[TASK] H interstitial near the amorphous Al2O3/amorphous InGa3Zn2O8 interface, d = 3.0 Å from interface 2 into a-InGa3Zn2O8, bonding: 1 O (q = +1), 1 Ga + 1 In (q = -1) (remark: one site in one model; a metastable level in HSE06; the glass itself may hold the carrier; not converged with the cell's size; the same calculation in HSE06 missed its lab check): (0/-1) charge transition level above the VBM of amorphous InGa3Zn2O8 = 0.00 eV
[transition-state theory on rev-vdW-DF2//r2SCAN+rVV10] TiN(100) (clean surface), reaction Hf(NMe2)4 → C8H23HfN4* + H* (by C-H scission, on the surface's metal atoms; Hf(NMe2)4 = tetrakis(dimethylamido)hafnium) at a full inhibitor layer of pyridine (bound by pyridine → C5H4N* + ½ H2; 4.5 per nm²), less one molecule per cell,, at a gas pressure of 10 Pa, in a 1.78 nm² simulation cell (remark: not checked against measurements; a higher saddle may lie on the way; assumes that the H is carried off; its electronic state is in doubt; with estimated vibrations): log10 of the site-normalized net reaction rate in s⁻¹ at 150 °C, with competing channels neglected = -29.7, log10 of the site-normalized net reaction rate in s⁻¹ at 250 °C, with competing channels neglected = -25.5, log10 of the site-normalized net reaction rate in s⁻¹ at 350 °C, with competing channels neglected = -22.6
[PBE0-D3(BJ)//ωB97X-D3(BJ)] gas-phase dissociative ionization e⁻ + SiMeF3 → SiF3⁺ + CH3 + 2 e⁻ (remark: not checked against measurements): Eth (thermochemical, 0 K) = 13.46 eV
[PW6B95-D3(BJ)//ωB97X-D3(BJ)] reactant complex of the gas-phase oxidative addition Ru(CH3)Cp(CO) + SiH2Cl2 → Ru(SiH2Cl)(CH3)CpCl(CO), calculated as a singlet (remark: not checked against measurements): enthalpy minus the summed enthalpies of the isolated reactants, all at 298 K = -171.0 kJ mol⁻¹
[transition-state theory on optB88-vdW//r2SCAN+rVV10] amorphous InGaZnO4 with 6.9×10¹⁴ OH/cm², reaction O-H* + Hf(NMe2)4 → O-Hf(NMe2)3* + HNMe2 (Hf(NMe2)4 = tetrakis(dimethylamido)hafnium) at a full inhibitor layer of butanethiol (bound by BuSH + OH* → C4H9S* + H2O; 5.2 per nm²), at a gas pressure of 10 Pa, in a 1.16 nm² simulation cell (remark: not checked against measurements; from a constrained structure, not a true saddle; one patch of a glass that a learned potential made; the final products' energy is unknown; the slab has a lower form; with estimated vibrations): log10 of the site-normalized net reaction rate in s⁻¹ at 150 °C, with competing channels neglected = -58.4, log10 of the site-normalized net reaction rate in s⁻¹ at 250 °C, with competing channels neglected = -48.3, log10 of the site-normalized net reaction rate in s⁻¹ at 350 °C, with competing channels neglected = -41.5
[PBE0-D3(BJ)/SMD//B3LYP-D4] NH3-assisted Si-O hydrolysis step in aqueous etching of SiO2 (modeled by the Si(OH)2F-OSi(OH)3 cluster), extra explicit waters: 3, etchant: 1 M, mechanism: associative (remark: this method missed its lab check): product-complex free energy at 25 °C, referenced to the free reactants = 7.6 kJ mol⁻¹
[HSE06+rVV10 on r2SCAN+rVV10 geometries] one Ir atom on free-standing pristine monolayer 1T-PtS2 (remark: not checked against measurements): Eb for penetration through the sheet, from the most stable site = 3.49 eV
[ωB97M-V//r2SCAN+rVV10] AlN(0001), with NH2 on three in four of the top Al atoms and NH3 on the rest, reaction N-H* + Mo(NtBu)2(NMe2)2 → N-Mo(NtBu)2(NMe2)* + HNMe2 (Mo(NtBu)2(NMe2)2 = bis(tert-butylimido)bis(dimethylamido)molybdenum), 1.00 nm² cell (remark: not checked against measurements; the polar slab has an unscreened field): energy of the separated products relative to the separated reactants = -0.76 eV